DFT results

SnMoS4 (P-6m2), under biaxial strain of +0.75% in the (0001) plane by PBE+D3(BJ) (remark: without LO-TO splitting) => ω_max(Γ) 418 cm-1
ordered In0.5Al0.5P0.5As0.5 (R3m), under biaxial strain of +3% in the (0001) plane by optB88-vdW (remark: without LO-TO splitting) => ω_max(Γ) 346 cm-1